With r2SCAN+rVV10, without spin-orbit coupling, averaged at 300 K, over all directions, we obtain for monoclinic ZnAg$_2$GeSeS$_3$ (space group Cm) a mean hole effective mass m$_h$* of 0.83 m_0.